First-principles data

According to DFT (r2SCAN), Zr2CeGeO8 (space group I-42m) has a density of 6.15 g/cm³, an energy above competing phases of 38 meV/atom and a cohesive energy of 6.72 eV/atom.

According to Boltzmann equation in PET-MAD, on a structure that the potential relaxed and DFT didn't, InZn2Ge2N5 (space group C2221) (temperature: 300, grain: 20) has a mean lattice thermal conductivity at 300 K by the Boltzmann equation in a learned potential of 39.52 W/(m K), a lattice thermal conductivity in its best direction at 300 K by the Boltzmann equation in a learned potential of 42.60 W/(m K), a lattice thermal conductivity in its worst direction at 300 K by the Boltzmann equation in a learned potential of 34.83 W/(m K), a ratio of the best direction's lattice thermal conductivity to the worst's at 300 K by the Boltzmann equation in a learned potential of 1.22, a mean lattice thermal conductivity with one isotope of each element at 300 K by the Boltzmann equation in a learned potential of 41.86 W/(m K) and a mean width of the phonons, as a share of their frequency, at 300 K by the Boltzmann equation in a learned potential of 0.65 %.

According to DFT (r2SCAN), AlLa2O4 (space group I4/mmm) has a density of 6.86 g/cm³, an energy above competing phases of 106 meV/atom, a cohesive energy of 6.65 eV/atom and a states at Fermi level of 0.27 per eV per atom.

At the hybrid DFT (HSE06) level, GeO (space group P212121) shows a calculated least direct gap of 1.67 eV.

According to DFT (r2SCAN), the (01-12) surface of MgZr2N3 (space group P-3m1) has a surface energy of 1.38 J/m².

At the hybrid DFT (HSE06) level, Al2NdLaO6 (space group R32) (remark: 4f levels left out) shows a calculated least direct gap of 5.69 eV and a calculated band gap with spin-orbit coupling of 5.64 eV.

According to r²SCAN+U, Tl2V3O7 (space group C2/m) has a bulk modulus of 22 GPa.

According to r²SCAN+rVV10, Sr3Li5Si4 (space group P-6) has a density of 2.39 g/cm³, an energy above competing phases of 202 meV/atom, a cohesive energy of 2.97 eV/atom and a states at Fermi level of 0.20 per eV per atom.

At the PBEsol, with HSE06's band energies level, Mg3HgS4 (space group P-43m) shows an acoustic phonons' share of the electrons' resistance, to the nearest 5% of 5 %, a momentum relaxation time of electrons of 29 fs, an electron mobility from full matrix elements, along the best axis of 210 cm²/(V s), a size of the Seebeck coefficient with 10¹⁸ electrons per cm³, by that model of 270 μV/K, an electrons' density-of-states mass on HSE06's bands of 0.23 mₑ and an acoustic phonons' share of the holes' resistance, to the nearest 5% of 20 %.

At the r²SCAN+rVV10 level, Li3PbBi3ZnCl16 (space group P-4) shows a bulk modulus of 39 GPa.

At the DFT (r2SCAN) level, Ta2PaB3O12 (space group P-1) shows a volume of 9.5 Å³ per atom.

At the DFT (r2SCAN) level, TaIrNa2O6 (space group P21/c) shows a net magnetic moment of 0.20 μB per atom.

At the DFT (r2SCAN) level, ZnNb2Zr3 (space group P4mm) shows a density of 7.28 g/cm³, an energy above competing phases of 27 meV/atom, a cohesive energy of 5.30 eV/atom and a states at Fermi level of 1.00 per eV per atom.

According to perturbation theory (r²SCAN), InGa3O6 (space group R-3) (temperature: 300, bands: hse06, carriers: electrons, doping: 19) has an electronic permittivity, as AMSET was given it of 4.2.

According to r²SCAN+U, Mn2NiF6 (space group R3) has a calculated band gap of 3.96 eV.

According to DFT (r2SCAN), K2SrBeI4Br2 (space group C2/c) has a volume of 42.3 Å³ per atom.

According to r²SCAN with spin-orbit coupling, La13Bi11O24Se12 (space group Amm2) has a spin splitting at the valence edge in r2SCAN of 3 meV, a spin splitting at the conduction edge in r2SCAN of 0.000 meV, a linear coefficient of the conduction edge's spin splitting in r2SCAN of 0.05 eV Å, a share of Rashba's pattern in the conduction edge's spins in r2SCAN of 0.00 % and a valley splitting of the valence edge in r2SCAN of 3 meV.

According to r²SCAN+U, high-pressure V2O9P2 has a free path beyond which half of the heat is carried at 300 K by the Boltzmann equation in r2SCAN+U of 59.1 nm and a share of the heat-carrying phonons' scattering that is by four-phonon collisions at 300 K by the Boltzmann equation in r2SCAN+U of 8.5 %.

According to DFT (r2SCAN), Ru4ThB4 (space group I41/acd) has a spin polarisation of the current, negative for the minority spin of 0.00 %, a lowest plasma frequency of any direction of 1.24 eV, a highest plasma frequency of any direction of 1.76 eV, a resistivity times mean free path of 76.2 10⁻¹⁶ Ω m², a resistivity times mean free path, along the best axis of 64.1 10⁻¹⁶ Ω m² and a resistivity times mean free path, along the worst axis of 84.2 10⁻¹⁶ Ω m².

According to r²SCAN+rVV10, RbInI2 (space group Pnma) has a calculated least direct gap of 0.90 eV and a calculated band gap with spin-orbit coupling of 0.87 eV.

According to DFT (r2SCAN), Al2ZnSiAs4 (space group I-42m) has a density of 4.18 g/cm³, an energy above competing phases of 6 meV/atom and a cohesive energy of 3.55 eV/atom.

At the DFT (r2SCAN) level, V3B2(111) surface (space group P4/mbm) shows a surface energy of 3.81 J/m².

At the G0W0 with the Bethe-Salpeter equation (from r²SCAN) level, B4P4H16F4 (space group Cm) shows a calculated optical gap by G0W0 and the Bethe-Salpeter equation of 7.00 eV, an energy of the lowest direct exciton by G0W0 and the Bethe-Salpeter equation of 7.03 eV and a calculated binding energy of the exciton that the optical gap counts of 1.59 eV.

According to DFT (r2SCAN), Nb3Ta3Ba5CsO18 (space group Pmm2) has a density of 7.74 g/cm³, an energy above competing phases of 36 meV/atom, a cohesive energy of 6.58 eV/atom and a states at Fermi level of 0.26 per eV per atom.

According to DFT (r2SCAN), SnCdKRb (space group Pmmn) has a bulk modulus of 14 GPa.

At the DFT (r2SCAN) level, TaMg3O2N2 (space group P4/mmm) shows a width of the clear window above the lowest plasmon of 0.89 eV, a width of the hyperbolic range of photon energy of 0.20 eV, a chroma C* of 66, a lightness L* of 55, a redness a* of 46 and a yellowness b* of 48.

According to DFT (r2SCAN), SmN (space group P63mc) has a largest coupling of a longitudinal thickness vibration of 32.2 %, a largest longitudinal piezoelectric strain coefficient of 60.1 pC/N, a largest longitudinal piezoelectric stress coefficient of 5.32 C/m², a largest transverse coefficient e31,f of a clamped film of 4.45 C/m², a largest longitudinal piezoelectric voltage coefficient of 79.5 mV m/N and a largest harvesting figure e31,f²/ε of 36.3 GPa.

At the DFT (r2SCAN) level, YCF (space group C2/m) shows a volume of 14.1 Å³ per atom.

At the DFT (r2SCAN) level, AgPd3H4 (space group Pbam) shows a formation energy of -0.07 eV per atom.

At the DFT (r2SCAN) level, Fe2SrOS2 (space group Pmmn) shows a net magnetic moment of 0.00 μB per atom.

According to DFT (r2SCAN), Cu2Nb3Ti2(107) surface (space group I4/mmm) has a work function of 4.38 eV.

At the the bands' velocities (r²SCAN, with PBEsol's spin-orbit correction) level, fluorite-type Al2Au (spin-orbit: if heavy) shows a plasma energy in r2SCAN, with any correction for spin-orbit coupling of 7.04 eV.